PBEsol predicts that Ba3SiO5 (P-43m) (remark: without LO-TO splitting) has a highest-frequency Γ mode without LO–TO splitting of 841 cm-1.